Simulation summary

compound & space group & functional & remark & ΔE$_f$ [eV atom⁻¹] \\
\hline
CuNi$_2$Au$_3$Ag$_3$In$_6$ & R3 & PBEsol & - & -0.1 \\
Y$_6$PdCu$_5$ & Cmmm & HSE06 & doubtful: it includes the strain energy of another functional's geometry & -0.4 \\
Hf$_2$TiN$_2$ & C2/m & r2SCAN+SOC & doubtful: it includes the strain energy of another functional's geometry & -1.6 \\
Ag$_{12}$InAu$_3$ & Im$\bar{3}$m & PET-OMat-S (machine-learned potential) & - & -0.1 \\